Formula; Symmetry; Case; Theory; Bader charge on Be for defect charge state q = +3 [e]; Bader charge on Be for defect charge state q = -1 [e]
Aurivillius-phase strontium bismuth tantalum oxide; No. 36; Be incorporated on the Bi sublattice; r2SCAN; 1.76; 1.76